Within rev-vdW-DF2, tetragonal magnesium tin sulfide MgSnS₂ (space group P4mm, tetragonal) is found to have a lowest Γ-point phonon frequency excluding acoustic modes (imaginary reported as negative) of 68.09 1/cm. orthorhombic intermetallic YHf₂Zr (space group Pmm2, orthorhombic) ([001] axis strained by +3.6%, remaining dimensions unchanged) was studied in PET-MAD-S 1.6 (machine-learned potential), where its lowest Γ-point phonon frequency excluding acoustic modes (imaginary reported as negative) equals 70.06 1/cm. cubic perovskite BaTiO₃ (under uniaxial strain of -0.8% in the [110] direction) was studied in rigid-ion Morse (force field), where its lowest Γ-point phonon frequency excluding acoustic modes (imaginary reported as negative) equals 190.8 1/cm. Within DFT (PBEsol), orthorhombic intermetallic WMo (space group Cmmm, orthorhombic) (+1% biaxial strain parallel to (100)) is found to have a lowest Γ-point phonon frequency excluding acoustic modes (imaginary reported as negative) of 140.9 1/cm. tetragonal Li₂HgSiTe₄ (space group I4̄2m, tetragonal) was studied in SevenNet-0 (machine-learned potential), where its lowest Γ-point phonon frequency excluding acoustic modes (imaginary reported as negative) equals 35.89 1/cm. InScN2 (space group P3m1) (-1% uniaxial strain along [1-100]) was studied in DFT (PBEsol), where its lowest Γ-point phonon frequency excluding acoustic modes (imaginary reported as negative) equals 119.1 1/cm and its mean high-frequency relative permittivity equals 6.921. Within DFT (PBEsol), anti-K2NiF4-type Ca₄Sb₂O is found to have a lowest Γ-point phonon frequency excluding acoustic modes (imaginary reported as negative) of 73.66 1/cm. A sheet of Cu2WS4 (+4% uniaxial strain in its plane, at right angles to a shortest lattice vector, other dimensions held) was studied in PET-OMat-S (machine-learned potential), where its lowest Γ-point phonon frequency excluding acoustic modes (imaginary reported as negative) equals 89.76 1/cm. rhombohedral CdTiPAs (space group R3m, rhombohedral) (ε_biax = +2% in the (0001) plane, all other strains zero) was studied in DFT (PBEsol), where its lowest Γ-point phonon frequency excluding acoustic modes (imaginary reported as negative) equals 52.33 1/cm. Within Stillinger-Weber (force field), rhombohedral cadmium zinc sulfide CdZn₄S₅ (space group R3m, rhombohedral) is found to have a lowest Γ-point phonon frequency excluding acoustic modes (imaginary reported as negative) of 46.88 1/cm. Within MACE-MPA-0 (machine-learned potential), MgZnSe2 (space group R3m) is found to have a lowest Γ-point phonon frequency excluding acoustic modes (imaginary reported as negative) of 52.54 1/cm. Within MACE-MPA-0 (machine-learned potential), tetragonal calcium titanium tin oxide Ca₃Ti₂SnO₉ (space group P4/mmm, tetragonal) is found to have a lowest Γ-point phonon frequency excluding acoustic modes (imaginary reported as negative) of -150.6 1/cm. trigonal HgCdSTe (space group P3m1, trigonal) (under uniaxial strain of +1.5% in the [112̄0] direction) was studied in Stillinger-Weber (force field), where its lowest Γ-point phonon frequency excluding acoustic modes (imaginary reported as negative) equals 59.75 1/cm. trigonal Ge₅Si₃ (space group P3m1, trigonal) was studied in PET-OMat-S (machine-learned potential), where its lowest Γ-point phonon frequency excluding acoustic modes (imaginary reported as negative) equals 53.66 1/cm. Within PET-OMat-S (machine-learned potential), cubic Pb₄SeS₃ (space group Pm3̄m, cubic) (ε_biax = +2.4% in the (001) plane, all other strains zero) is found to have a lowest Γ-point phonon frequency excluding acoustic modes (imaginary reported as negative) of -68.86 1/cm. ε-InSe was studied in PBE+D3(BJ), where its lowest Γ-point phonon frequency excluding acoustic modes (imaginary reported as negative) equals 14.87 1/cm.